Relaxed structures from a DFT study of Au on Al's site in GaAl3P4 (P-43m)

They can include metastable forms and reference structures, such as a clean host or a free molecule. Learned potentials proposed many of the starting structures, and made any amorphous part.

A periodic cell (Al35AuGa12P48, charge -1, atomic moments summing to 0.6 μB), relaxed in r2SCAN:
96
Lattice="5.4726 10.9453 5.4726 5.4726 5.4726 -10.9453 -5.4726 10.9453 -5.4726" pbc="T T T"
Al 0.003 13.709 -13.683
Al 2.717 21.842 -13.663
P 4.088 12.326 -12.322
P 1.363 15.081 -12.317
P 4.095 23.258 -12.321
Ga 0.004 10.953 -10.952
Al 2.723 13.69 -10.958
Ga -0.031 16.452 -10.953
Ga 5.432 10.911 -10.944
Al 2.764 19.151 -10.912
P 4.046 9.554 -9.638
P 1.377 12.317 -9.582
P 6.832 12.28 -9.575
P -1.373 15.048 -9.569
P 4.106 15.036 -9.577
P 1.374 17.779 -9.565
P 4.125 20.529 -9.558
Al 2.756 5.511 -8.187
Al 0.008 8.206 -8.212
Au 5.473 8.206 -8.219
Al 2.749 10.907 -8.24
Al 0.01 13.677 -8.23
Al 5.472 13.654 -8.21
Al 2.736 16.402 -8.21
Al 0.001 19.148 -8.21
Al 5.473 19.153 -8.211
Al 2.743 21.894 -8.207
Al 8.203 21.895 -8.212
P -1.341 12.309 -6.876
P 4.102 17.78 -6.85
P 6.82 20.527 -6.868
P 4.053 6.874 -6.779
P 6.895 9.537 -6.776
P 1.368 9.575 -6.842
P 4.108 12.282 -6.849
P 1.375 15.032 -6.843
P 6.839 15.039 -6.845
P 1.37 20.521 -6.843
P 4.105 23.275 -6.849
Al 2.738 2.743 -5.472
Ga 0 5.478 -5.468
Al -2.735 8.215 -5.476
Ga 0.001 10.942 -5.48
Ga 5.502 10.907 -5.478
Ga -5.439 10.987 -5.465
Al -2.708 13.667 -5.508
Al 2.747 13.655 -5.48
Al 8.222 13.694 -5.463
Ga 0.004 16.406 -5.473
Ga 5.475 16.414 -5.471
Al 2.742 19.15 -5.478
Al 8.186 19.165 -5.503
Al 2.707 8.201 -5.443
P -4.034 12.336 -4.158
P 1.347 6.838 -4.07
P -1.365 9.577 -4.109
P 4.103 9.572 -4.096
P 1.375 12.306 -4.098
P 6.85 12.323 -4.097
P -1.364 15.041 -4.11
P 4.104 15.037 -4.107
P 9.585 15.083 -4.104
P 1.374 17.784 -4.108
P 6.842 17.787 -4.11
P 4.109 20.517 -4.114
Al -2.745 10.972 -2.762
Al 2.727 5.462 -2.731
Al -0.019 8.208 -2.731
Al 2.737 10.929 -2.73
Al -0.002 13.674 -2.738
Al 5.479 13.682 -2.73
Al 2.738 16.409 -2.74
Al 0.004 19.147 -2.735
Al 2.745 21.887 -2.746
P 1.365 4.099 -1.37
P 4.103 6.834 -1.37
P 1.366 9.562 -1.362
P -1.366 12.312 -1.367
P 4.097 12.317 -1.371
P 1.368 15.046 -1.371
P 6.843 15.058 -1.368
P 4.099 17.787 -1.377
P 1.373 20.522 -1.382
Al 2.726 8.182 0.009
Ga -0.001 10.94 0
Ga 5.469 10.942 -0.001
Al 2.733 13.68 0.004
Ga 0.001 16.425 -0.001
P 4.102 9.562 1.365
P 1.371 12.308 1.372
P 6.841 12.314 1.365
P 4.1 15.05 1.367
P 1.368 17.8 1.369
Al 2.74 10.933 2.736
Al 5.471 13.679 2.738
P 4.096 12.312 4.093

A periodic cell (Al35AuGa12P48, charge +1, atomic moments summing to 1.7 μB), relaxed in r2SCAN:
96
Lattice="5.4726 10.9453 5.4726 5.4726 5.4726 -10.9453 -5.4726 10.9453 -5.4726" pbc="T T T"
Al 2.74 16.411 -13.665
P 4.099 12.313 -12.315
P 1.364 15.043 -12.312
P 4.101 23.259 -12.311
Al 2.743 13.686 -10.937
Ga 0.011 16.412 -10.933
Ga 5.472 16.424 -10.943
Al 2.74 19.14 -10.936
P 4.096 9.603 -9.597
P 1.377 12.307 -9.575
P -1.374 15.041 -9.57
P 4.107 15.054 -9.574
P 1.365 17.788 -9.569
P 6.84 17.79 -9.573
P 4.103 20.523 -9.577
Au 5.487 8.185 -8.195
Al 2.737 10.953 -8.178
Al 0.01 13.685 -8.202
Al 5.475 13.692 -8.206
Al 2.741 16.418 -8.205
Al 0.003 19.158 -8.199
Al 5.474 19.156 -8.207
Al 2.738 21.882 -8.204
Al 5.473 24.619 -8.209
P 4.059 6.808 -6.799
P 1.364 9.577 -6.839
P 6.863 9.621 -6.806
P -1.369 12.311 -6.847
P 4.104 12.33 -6.836
P 1.371 15.055 -6.839
P 6.842 15.057 -6.84
P 4.103 17.793 -6.845
P 1.369 20.524 -6.837
P 6.846 20.523 -6.835
P 4.101 23.262 -6.842
Al -2.735 8.206 -5.472
Al 2.724 8.233 -5.454
Ga 0 10.954 -5.468
Ga 5.452 10.964 -5.456
Al -2.723 13.707 -5.487
Al 2.732 13.692 -5.463
Al 8.203 13.683 -5.478
Ga 0.004 16.427 -5.474
Ga 5.468 16.422 -5.475
Al 8.207 19.135 -5.476
Al 2.738 19.155 -5.473
Ga 5.471 21.888 -5.472
P -4.07 12.281 -4.154
P 1.365 6.838 -4.099
P -1.368 9.577 -4.109
P 4.106 9.581 -4.094
P 1.371 12.317 -4.101
P 6.85 12.319 -4.095
P 9.58 15.047 -4.106
P -1.361 15.051 -4.104
P 4.106 15.055 -4.103
P 1.374 17.79 -4.103
P 6.838 17.794 -4.098
P 4.104 20.524 -4.106
Al 8.196 16.406 -2.754
Al 2.743 5.479 -2.737
Al 0.003 8.219 -2.73
Al 2.734 10.951 -2.73
Al 0.009 13.686 -2.733
Al 5.464 13.683 -2.736
Al 2.734 16.417 -2.735
Al -0.006 19.149 -2.747
Al 5.464 19.158 -2.734
Al 2.735 21.887 -2.74
P 1.367 4.107 -1.377
P 4.101 6.847 -1.37
P 1.367 9.584 -1.366
P -1.371 12.322 -1.376
P 4.101 12.319 -1.367
P 6.837 15.047 -1.364
P 1.371 15.052 -1.366
P 4.101 17.787 -1.372
P 1.37 20.512 -1.375
Ga 0.029 5.49 -0.01
Al 2.74 8.219 -0.004
Ga 5.472 10.948 -0.002
Al 2.733 13.681 0.002
Al 8.207 13.677 0.001
Ga 0.002 16.415 0.002
Ga 5.467 16.421 0
P 1.373 6.855 1.371
P 4.104 9.58 1.367
P 6.844 12.312 1.371
P 4.102 15.05 1.366
P 1.373 17.788 1.371
Al 2.744 5.481 2.715
Al 2.732 10.943 2.73
Al 5.474 13.683 2.724
Al 2.736 16.41 2.735
P 4.104 12.319 4.092
Ga 5.456 10.935 5.453

A periodic cell (Al17AuGa6P24, charge +2, net moment 2 μB), relaxed in HSE06:
48
Lattice="-5.4726 -5.4726 5.4726 -5.4726 5.4726 5.4726 -5.4726 0 -10.9453" pbc="T T T"
P -6.84 -1.358 -9.568
P -6.909 1.407 -6.768
Al -8.146 -2.682 -5.539
Ga -10.914 -0.011 -5.491
Ga -5.412 0.023 -5.465
Al -8.273 2.796 -5.406
P -9.517 -4.068 -4.172
P -6.822 -1.36 -4.123
P -9.595 1.344 -4.086
Al -8.193 -0.012 -2.772
Au -10.948 -2.73 -2.734
Al -13.702 -0.007 -2.702
Al -2.735 -0.019 -2.737
Al -10.946 2.746 -2.738
Al -5.495 2.726 -2.724
P -4.091 -1.379 -1.366
P -12.297 1.349 -1.387
P -6.868 1.348 -1.368
P -9.58 4.112 -1.378
P -9.523 -1.403 -1.294
Ga -10.978 -0.006 0.02
Ga -5.478 -0.018 -0.016
Ga -0.059 0.02 -0.014
Al -8.215 2.734 -0.007
Al -8.143 -2.8 0.059
P -9.574 -4.094 1.396
P -6.828 -1.365 1.379
P -12.334 -1.349 1.396
P -9.565 1.353 1.361
P -4.143 1.374 1.365
P -6.851 4.09 1.366
Al -5.452 -2.743 2.721
Al -8.212 -0.017 2.736
Al -2.74 0.035 2.682
Al -10.921 2.738 2.73
Al -5.5 2.734 2.745
Al -13.679 0.031 2.786
P -6.844 -4.091 4.078
P -9.596 -1.367 4.093
P -4.083 -1.349 4.081
P -6.856 1.347 4.116
P -12.28 1.374 4.105
P -4.127 4.112 4.12
Al -8.275 -2.799 5.413
Ga -10.943 -0.015 5.486
Al -8.205 2.734 5.48
P -6.91 -1.401 6.777
P -9.555 1.353 6.839

A periodic cell (Al17AuGa6P24, charge +1, net moment 3 μB), relaxed in HSE06:
48
Lattice="-5.4726 -5.4726 5.4726 -5.4726 5.4726 5.4726 -5.4726 0 -10.9453" pbc="T T T"
P -6.884 1.321 -6.793
Al -8.201 -2.709 -5.488
Ga -5.443 -0.019 -5.456
Al -8.22 2.762 -5.456
P -9.544 -4.146 -4.148
P -6.846 -1.373 -4.097
P -9.578 1.371 -4.105
P -4.107 1.369 -4.096
Al -8.193 0.022 -2.758
Au -10.949 -2.735 -2.733
Al -13.698 0.021 -2.714
Al -2.738 -0.006 -2.737
Al -10.948 2.738 -2.736
Al -5.473 2.733 -2.729
P -4.102 -1.372 -1.372
P -12.317 1.374 -1.365
P -6.841 1.367 -1.362
P -9.577 4.093 -1.366
P -9.541 -1.325 -1.323
Al -8.195 -2.764 0.017
Ga -10.97 0.021 0.021
Ga -5.472 -0.012 -0.005
Ga -0.034 -0.017 -0.019
Al -8.204 2.735 0.004
P -12.314 -1.364 1.378
P -6.844 -1.366 1.368
P -9.569 1.372 1.374
P -4.116 1.368 1.367
P -6.843 4.103 1.371
Al -5.474 -2.741 2.727
Al -8.21 -0.006 2.736
Al -2.745 -0.009 2.703
Al -10.942 2.734 2.741
Al -5.48 2.735 2.732
Al -13.676 -0.008 2.77
P -6.843 -4.102 4.095
P -9.575 -1.368 4.102
P -4.107 -1.366 4.096
P -12.306 1.367 4.108
P -6.851 1.37 4.099
P -4.103 4.1 4.099
Ga -5.449 0.021 5.449
Al -8.225 -2.764 5.457
Ga -10.946 -0.012 5.475
Al -8.216 2.733 5.469
P -6.879 -1.324 6.794
P -9.578 1.366 6.834
P -6.845 4.094 6.839

A periodic cell (Al17AuGa6P24, net moment 2 μB), relaxed in HSE06:
48
Lattice="-5.4726 -5.4726 5.4726 -5.4726 5.4726 5.4726 -5.4726 0 -10.9453" pbc="T T T"
P -6.848 -1.346 -9.561
P -6.951 1.374 -6.783
Ga -10.948 -5.442 -5.454
Al -8.158 -2.73 -5.506
Ga -5.47 0.032 -5.496
Ga -10.95 -0.024 -5.448
Al -8.262 2.746 -5.439
P -9.464 -4.109 -4.163
P -6.823 -1.359 -4.117
P -9.601 1.361 -4.083
Al -8.192 0.006 -2.758
Au -10.944 -2.843 -2.749
Al -2.736 0 -2.735
Al -10.947 2.748 -2.737
P -9.53 -1.362 -1.374
P -4.102 -1.373 -1.374
P -12.291 1.363 -1.39
P -6.842 1.372 -1.374
P -9.571 4.125 -1.385
Al -8.192 -2.754 -0.007
Ga -10.945 -0.023 -0.023
Ga -5.478 -0.006 -0.005
Al -8.212 2.748 -0.012
P -9.567 -4.099 1.365
P -12.303 -1.384 1.361
P -6.85 -1.368 1.369
P -9.569 1.364 1.354
P -4.128 1.364 1.374
P -6.843 4.1 1.374
Al -10.937 -2.742 2.731
Al -5.485 -2.737 2.742
Al -13.648 0 2.725
Al -8.212 0.002 2.737
Al -2.767 0.003 2.749
Al -10.938 2.735 2.723
Al -5.485 2.733 2.75
P -6.853 -4.096 4.11
P -9.574 -1.371 4.103
P -4.115 -1.382 4.115
P -12.293 1.365 4.099
P -6.854 1.362 4.121
P -4.126 4.111 4.115
Al -8.23 -2.752 5.482
Ga -10.941 -0.005 5.476
Al -8.209 2.748 5.487
P -9.583 1.377 6.848
P -6.9 -1.357 6.852
Al -8.234 0.012 8.231

A periodic cell (Al17AuGa6P24, charge -1, net moment 1 μB), relaxed in HSE06:
48
Lattice="-5.4726 -5.4726 5.4726 -5.4726 5.4726 5.4726 -5.4726 0 -10.9453" pbc="T T T"
P -6.825 -1.349 -9.576
Al -8.184 0.032 -8.192
P -9.548 -1.375 -6.852
P -6.901 1.401 -6.775
Al -8.148 -2.758 -5.524
Ga -5.5 0.019 -5.487
Al -8.254 2.719 -5.439
P -9.499 -4.076 -4.189
P -6.832 -1.387 -4.102
P -9.599 1.327 -4.081
P -4.096 1.352 -4.106
Al -5.483 2.724 -2.766
Au -10.937 -2.763 -2.748
Al -8.227 -0.054 -2.718
Al -2.73 -0.011 -2.743
Al -10.937 2.73 -2.745
P -4.092 -1.378 -1.364
P -12.273 1.327 -1.411
P -6.85 1.363 -1.391
P -9.576 4.124 -1.387
P -9.512 -1.422 -1.303
Al -8.168 -2.742 0.04
Ga -16.374 0.019 -0.006
Ga -10.914 -0.05 -0.018
Ga -5.474 0.001 -0.007
Al -8.219 2.737 -0.023
P -6.841 4.097 1.349
P -12.326 -1.378 1.365
P -6.807 -1.371 1.398
P -9.575 1.371 1.365
P -4.096 1.362 1.354
Al -13.69 0.032 2.7
Al -8.202 0.007 2.729
Al -10.939 2.73 2.741
Al -5.468 2.729 2.715
Al -5.448 -2.745 2.75
P -6.834 -4.119 4.09
P -9.597 -1.372 4.059
P -12.31 1.363 4.104
P -6.829 1.37 4.094
P -4.102 4.084 4.082
Al -8.237 -2.743 5.417
Ga -5.489 -0.052 5.475
Ga -10.931 0 5.462
Al -8.186 2.737 5.482
P -6.898 -1.421 6.763
P -9.558 1.364 6.847
Al -8.179 -0.051 8.174

A periodic cell (Al17AuGa6P24, charge -2), relaxed in HSE06:
48
Lattice="-5.4726 -5.4726 5.4726 -5.4726 5.4726 5.4726 -5.4726 0 -10.9453" pbc="T T T"
Al -8.192 -0.014 -8.167
P -9.58 -1.399 -6.834
P -6.862 1.316 -6.815
Al -8.215 -2.797 -5.467
Ga -5.531 -0.026 -5.473
Al -8.188 2.676 -5.495
P -9.541 -4.158 -4.149
P -6.863 -1.412 -4.071
P -4.094 1.345 -4.128
P -9.58 1.355 -4.101
P -12.302 4.106 -4.111
Au -10.937 -2.755 -2.747
Al -5.484 -2.743 -2.713
Al -8.223 -0.014 -2.704
Al -2.728 0.001 -2.746
Al -10.937 2.721 -2.746
P -6.866 -4.116 -1.375
P -4.095 -1.368 -1.367
P -12.293 1.358 -1.39
P -6.819 1.387 -1.381
P -9.577 4.106 -1.378
P -9.539 -1.343 -1.338
Al -8.221 -2.703 -0.012
Ga -16.346 -0.028 -0.017
Ga -10.903 -0.013 -0.018
Ga -5.467 0.007 0.005
Al -8.214 2.737 -0.016
P -12.295 -1.399 1.343
P -6.834 4.104 1.348
P -6.828 -1.373 1.388
P -9.576 1.395 1.388
P -4.068 1.358 1.357
Al -10.927 -2.745 2.7
Al -13.686 -0.017 2.676
Al -8.204 0.014 2.731
Al -5.449 2.731 2.698
Al -5.477 -2.745 2.756
P -6.838 -4.128 4.111
P -9.579 -1.376 4.074
P -6.83 1.397 4.068
P -4.068 4.06 4.055
Al -8.181 -2.703 5.469
Ga -10.938 0.01 5.451
Ga -5.499 -0.013 5.47
Al -8.193 2.737 5.473
P -6.862 -1.341 6.793
P -9.584 1.385 6.84
Al -8.178 -0.014 8.162

A periodic cell (Al17AuGa6P24, charge +4), relaxed in HSE06 with forces of up to 0.12 eV/Å left:
48
Lattice="-5.4726 -5.4726 5.4726 -5.4726 5.4726 5.4726 -5.4726 0 -10.9453" pbc="T T T"
P -7.055 1.416 -6.854
Al -8.116 -2.509 -5.579
Ga -5.388 0.163 -5.619
Al -8.363 2.76 -5.416
P -6.679 -1.25 -4.217
P -9.682 1.329 -4.092
P -8.915 -3.49 -3.526
Al -8.092 0.106 -2.929
Al -2.773 -0.002 -2.776
Au -11.095 -2.72 -2.724
Al -10.95 2.75 -2.721
Al -5.488 2.726 -2.713
P -8.898 -2.015 -2.02
P -4.082 -1.349 -1.364
P -12.365 1.395 -1.373
P -6.879 1.35 -1.386
P -9.591 4.121 -1.388
Ga -5.507 -0.028 -0.039
Al -8.197 2.766 -0.034
Al -8.037 -2.919 0.091
Ga -11.245 0.314 0.32
P -6.87 -1.354 1.347
P -9.598 -4.059 1.357
P -12.362 -1.402 1.371
P -1.456 -1.402 1.447
P -9.499 1.368 1.362
P -4.22 1.354 1.363
P -6.866 4.091 1.383
Al -5.515 -2.732 2.713
Al -2.886 0.002 2.691
Al -5.565 2.686 2.748
Al -10.854 2.783 2.713
Al -8.223 -0.054 2.767
Al -13.536 -0.071 2.919
P -6.906 -4.056 4.08
P -9.584 -1.414 4.102
P -4.202 -1.344 4.119
P -12.095 1.324 4.137
P -4.184 4.089 4.125
P -6.908 1.327 4.153
Ga -5.877 5.188 5.214
Al -8.332 -2.818 5.475
Ga -10.87 -0.08 5.545
Ga -5.567 -0.059 5.53
Al -8.271 2.705 5.489
P -7.072 -1.39 6.895
P -9.61 1.375 6.884
Al -8.339 0.041 8.286

A periodic cell (Al17AuGa6P24, charge +3, net moment 1 μB), relaxed in HSE06:
48
Lattice="-5.4726 -5.4726 5.4726 -5.4726 5.4726 5.4726 -5.4726 0 -10.9453" pbc="T T T"
P -6.848 -1.372 -9.567
P -6.94 1.394 -6.804
Al -8.139 -2.671 -5.537
Ga -10.899 -0.017 -5.477
Ga -5.384 0.022 -5.493
Al -8.272 2.803 -5.418
P -9.476 -4.08 -4.142
P -6.803 -1.351 -4.142
P -9.593 1.36 -4.099
Al -8.16 0.018 -2.815
Au -10.943 -2.781 -2.743
Al -13.732 0.023 -2.671
Al -2.732 -0.021 -2.742
Al -10.944 2.746 -2.74
Al -5.468 2.72 -2.713
P -9.516 -1.38 -1.37
P -4.094 -1.38 -1.381
P -6.855 1.346 -1.373
P -12.297 1.363 -1.383
P -9.565 4.099 -1.386
Al -8.154 -2.826 0.016
Ga -10.987 -0.013 -0.006
Ga -5.476 -0.026 -0.022
Ga -0.083 0.02 0.004
Al -8.196 2.73 -0.009
P -6.855 -1.367 1.345
P -9.55 1.335 1.336
P -9.571 -4.092 1.385
P -12.305 -1.371 1.382
P -4.156 1.366 1.374
P -6.843 4.09 1.373
Al -5.476 -2.748 2.702
Al -8.207 -0.024 2.733
Al -2.772 -0.004 2.67
Al -10.908 2.729 2.705
Al -13.635 -0.009 2.793
Al -5.508 2.727 2.76
P -6.845 -4.087 4.083
P -9.564 -1.369 4.114
P -4.109 -1.372 4.086
P -6.861 1.333 4.133
P -12.259 1.368 4.089
P -4.141 4.121 4.133
Al -8.261 -2.82 5.449
Ga -10.939 -0.026 5.484
Al -8.218 2.73 5.474
P -6.909 -1.377 6.846
P -9.566 1.353 6.835

A periodic cell (Al17AuGa6P24), relaxed in HSE06:
48
Lattice="-5.4726 -5.4726 5.4726 -5.4726 5.4726 5.4726 -5.4726 0 -10.9453" pbc="T T T"
P -6.831 -1.319 -9.561
Al -8.189 0.084 -8.205
P -9.528 -1.347 -6.857
P -6.942 1.498 -6.74
Al -8.095 -2.715 -5.568
Ga -10.934 -5.401 -5.461
Ga -5.486 0.073 -5.489
Al -8.324 2.761 -5.377
P -9.476 -3.979 -4.208
P -6.81 -1.361 -4.119
P -9.63 1.305 -4.053
P -4.109 1.367 -4.075
Al -13.663 -0.074 -2.751
Al -5.523 2.731 -2.753
Au -10.945 -2.753 -2.739
Al -8.233 -0.079 -2.726
Al -2.736 -0.015 -2.736
Al -10.948 2.75 -2.737
P -6.823 -4.094 -1.356
P -4.095 -1.376 -1.356
P -12.263 1.305 -1.419
P -6.88 1.345 -1.387
P -9.591 4.153 -1.384
P -9.494 -1.493 -1.271
Ga -10.927 -0.074 -0.011
Ga -5.487 -0.002 -0.004
Al -8.228 2.748 -0.027
Al -8.13 -2.773 0.097
P -9.575 1.359 1.35
P -6.8 -1.363 1.418
P -12.363 -1.344 1.386
P -4.127 1.378 1.358
P -6.851 4.095 1.357
Al -8.212 0.007 2.737
Al -13.703 0.083 2.733
Al -10.928 2.735 2.735
Al -5.494 2.734 2.742
Al -5.428 -2.739 2.752
P -6.84 -4.103 4.078
P -9.624 -1.365 4.055
P -6.845 1.355 4.126
P -4.136 4.111 4.117
Al -8.292 -2.772 5.378
Ga -5.49 -0.077 5.484
Ga -10.935 -0.001 5.476
Al -8.192 2.747 5.499
P -6.932 -1.492 6.747
P -9.544 1.349 6.858

A periodic cell (Al17AuGa6P24, charge +2, net moment 2 μB), relaxed in DD-RSH-CAM:
48
Lattice="-5.4726 -5.4726 5.4726 -5.4726 5.4726 5.4726 -5.4726 0 -10.9453" pbc="T T T"
P -6.843 -1.362 -9.566
P -6.923 1.404 -6.765
Al -8.143 -2.681 -5.541
Ga -10.915 -0.012 -5.491
Ga -5.412 0.023 -5.467
Al -8.276 2.797 -5.404
P -9.504 -4.069 -4.175
P -6.824 -1.362 -4.121
P -9.594 1.346 -4.082
Al -8.191 -0.011 -2.773
Au -10.949 -2.729 -2.733
Al -13.704 -0.005 -2.702
Al -2.734 -0.021 -2.737
Al -10.946 2.747 -2.738
Al -5.496 2.725 -2.725
P -4.088 -1.383 -1.368
P -12.298 1.351 -1.391
P -6.869 1.352 -1.37
P -9.577 4.108 -1.38
P -9.508 -1.4 -1.291
Ga -10.977 -0.007 0.019
Ga -5.479 -0.019 -0.017
Ga -0.059 0.021 -0.013
Al -8.215 2.734 -0.007
Al -8.141 -2.801 0.062
P -9.57 -4.093 1.4
P -12.337 -1.351 1.399
P -6.828 -1.367 1.384
P -9.562 1.356 1.364
P -4.141 1.377 1.367
P -6.854 4.087 1.369
Al -5.452 -2.744 2.722
Al -8.212 -0.017 2.736
Al -2.741 0.034 2.68
Al -10.922 2.738 2.73
Al -5.5 2.734 2.746
Al -13.677 0.031 2.788
P -6.847 -4.089 4.074
P -9.595 -1.369 4.088
P -4.081 -1.351 4.078
P -6.859 1.349 4.113
P -12.282 1.378 4.103
P -4.125 4.11 4.117
Al -8.278 -2.8 5.41
Ga -10.943 -0.016 5.486
Al -8.204 2.733 5.48
P -6.925 -1.399 6.774
P -9.553 1.356 6.841

A periodic cell (Al17AuGa6P24, charge +1, net moment 3 μB), relaxed in DD-RSH-CAM:
48
Lattice="-5.4726 -5.4726 5.4726 -5.4726 5.4726 5.4726 -5.4726 0 -10.9453" pbc="T T T"
P -6.896 1.315 -6.788
Al -8.197 -2.707 -5.488
Ga -5.437 -0.019 -5.454
Al -8.223 2.763 -5.455
P -9.531 -4.15 -4.151
P -6.845 -1.377 -4.093
P -9.577 1.377 -4.1
Al -8.192 0.023 -2.763
Au -10.949 -2.735 -2.731
Al -13.701 0.022 -2.712
Al -2.737 -0.009 -2.737
Al -10.947 2.74 -2.736
Al -5.47 2.734 -2.729
P -6.838 -4.102 -1.368
P -4.099 -1.374 -1.37
P -12.319 1.379 -1.372
P -6.847 1.374 -1.37
P -9.571 4.089 -1.369
P -9.529 -1.32 -1.319
Al -8.194 -2.765 0.018
Ga -10.973 0.023 0.022
Ga -5.477 -0.007 -0.007
Ga -0.038 -0.018 -0.02
Al -8.206 2.731 0.004
P -9.573 -4.1 1.383
P -12.317 -1.371 1.381
P -6.848 -1.37 1.372
P -9.568 1.373 1.38
P -4.109 1.37 1.367
P -6.847 4.099 1.37
Al -5.479 -2.74 2.728
Al -8.209 -0.005 2.736
Al -2.749 -0.011 2.703
Al -10.941 2.733 2.745
Al -5.48 2.734 2.726
Al -13.672 -0.01 2.77
P -6.849 -4.1 4.09
P -9.572 -1.37 4.098
P -4.105 -1.374 4.094
P -6.851 1.375 4.093
P -4.103 4.095 4.095
Ga -5.446 0.022 5.447
Al -8.226 -2.763 5.454
Ga -10.944 -0.008 5.477
Al -8.214 2.73 5.469
P -6.89 -1.319 6.792
P -9.575 1.373 6.842
P -6.85 4.09 6.842

A periodic cell (Al17AuGa6P24, net moment 2 μB), relaxed in DD-RSH-CAM:
48
Lattice="-5.4726 -5.4726 5.4726 -5.4726 5.4726 5.4726 -5.4726 0 -10.9453" pbc="T T T"
P -6.849 -1.344 -9.56
P -6.97 1.381 -6.782
Al -8.154 -2.726 -5.515
Ga -5.481 0.033 -5.498
Ga -10.936 -5.44 -5.449
Ga -10.946 -0.027 -5.444
Al -8.265 2.751 -5.431
P -9.444 -4.1 -4.163
P -6.824 -1.37 -4.112
P -9.601 1.367 -4.075
Al -8.186 0.009 -2.764
Au -10.945 -2.852 -2.748
Al -2.736 -0.005 -2.735
Al -10.946 2.754 -2.737
P -9.515 -1.362 -1.378
P -4.097 -1.375 -1.368
P -12.291 1.368 -1.4
P -6.846 1.384 -1.383
P -9.571 4.126 -1.385
Al -8.191 -2.757 -0.004
Ga -10.949 -0.026 -0.028
Ga -5.486 -0.001 -0.009
Al -8.22 2.745 -0.012
P -9.562 -4.107 1.363
P -12.301 -1.389 1.369
P -6.853 -1.37 1.373
P -9.574 1.362 1.357
P -4.124 1.365 1.374
P -6.849 4.097 1.369
Al -10.928 -2.744 2.727
Al -5.494 -2.739 2.746
Al -13.648 0 2.724
Al -8.211 0.005 2.737
Al -2.769 0.004 2.749
Al -10.935 2.735 2.73
Al -5.487 2.732 2.742
P -6.857 -4.103 4.113
P -9.571 -1.371 4.1
P -4.117 -1.387 4.107
P -12.297 1.367 4.097
P -6.848 1.362 4.119
P -4.127 4.101 4.11
Al -8.231 -2.753 5.479
Ga -10.936 0.001 5.48
Al -8.201 2.746 5.488
P -6.913 -1.357 6.856
P -9.579 1.389 6.856
Al -8.241 0.014 8.235

A periodic cell (Al17AuGa6P24, charge -1, net moment 1 μB), relaxed in DD-RSH-CAM:
48
Lattice="-5.4726 -5.4726 5.4726 -5.4726 5.4726 5.4726 -5.4726 0 -10.9453" pbc="T T T"
P -6.828 -1.35 -9.573
Al -8.188 0.03 -8.193
P -9.546 -1.38 -6.853
P -6.915 1.398 -6.772
Al -8.142 -2.759 -5.528
Ga -5.5 0.02 -5.487
Al -8.26 2.718 -5.436
P -9.486 -4.078 -4.192
P -6.833 -1.39 -4.1
P -9.599 1.327 -4.075
P -4.092 1.353 -4.104
Al -5.483 2.724 -2.768
Au -10.937 -2.764 -2.748
Al -8.223 -0.052 -2.717
Al -2.73 -0.012 -2.743
Al -10.937 2.732 -2.746
P -4.089 -1.381 -1.367
P -12.273 1.328 -1.417
P -6.85 1.368 -1.392
P -9.573 4.123 -1.389
P -9.499 -1.42 -1.299
Al -8.163 -2.741 0.045
Ga -16.374 0.02 -0.005
Ga -10.913 -0.049 -0.018
Ga -5.475 0 -0.008
Al -8.219 2.737 -0.023
P -12.328 -1.382 1.366
P -6.807 -1.372 1.405
P -9.573 1.374 1.368
P -4.093 1.364 1.355
P -6.844 4.094 1.352
Al -13.686 0.03 2.7
Al -8.202 0.009 2.729
Al -10.94 2.73 2.742
Al -5.468 2.729 2.714
Al -5.448 -2.746 2.752
P -6.838 -4.118 4.088
P -9.597 -1.373 4.053
P -12.312 1.366 4.102
P -6.831 1.373 4.091
P -4.101 4.081 4.08
Al -8.242 -2.743 5.413
Ga -5.49 -0.051 5.475
Ga -10.931 0 5.462
Al -8.186 2.737 5.482
P -6.911 -1.419 6.758
P -9.557 1.368 6.849
Al -8.183 -0.049 8.173

A periodic cell (Al17AuGa6P24, charge -2), relaxed in DD-RSH-CAM:
48
Lattice="-5.4726 -5.4726 5.4726 -5.4726 5.4726 5.4726 -5.4726 0 -10.9453" pbc="T T T"
Al -8.198 -0.019 -8.167
P -9.579 -1.405 -6.832
P -6.876 1.311 -6.812
Al -8.209 -2.799 -5.47
Ga -5.533 -0.027 -5.472
Al -8.194 2.674 -5.492
P -9.527 -4.162 -4.151
P -6.866 -1.415 -4.068
P -4.089 1.346 -4.127
P -9.579 1.355 -4.095
P -12.305 4.105 -4.109
Au -10.937 -2.756 -2.747
Al -5.486 -2.743 -2.711
Al -8.217 -0.009 -2.702
Al -2.728 0 -2.746
Al -10.937 2.723 -2.747
P -6.869 -4.115 -1.376
P -4.093 -1.371 -1.369
P -12.293 1.358 -1.396
P -6.817 1.393 -1.381
P -9.574 4.105 -1.38
P -9.525 -1.339 -1.334
Al -8.215 -2.702 -0.007
Ga -16.345 -0.028 -0.018
Ga -10.902 -0.012 -0.017
Ga -5.467 0.006 0.005
Al -8.214 2.738 -0.016
P -12.296 -1.405 1.342
P -6.837 4.101 1.35
P -6.828 -1.374 1.394
P -9.575 1.399 1.392
P -4.065 1.36 1.358
Al -10.926 -2.746 2.697
Al -13.68 -0.021 2.676
Al -8.204 0.016 2.731
Al -5.448 2.731 2.696
Al -5.479 -2.746 2.759
P -6.842 -4.127 4.11
P -9.579 -1.377 4.068
P -6.831 1.401 4.065
P -4.066 4.058 4.052
Al -8.187 -2.702 5.464
Ga -10.938 0.009 5.451
Ga -5.5 -0.011 5.469
Al -8.192 2.737 5.473
P -6.876 -1.337 6.789
P -9.585 1.391 6.841
Al -8.184 -0.01 8.16
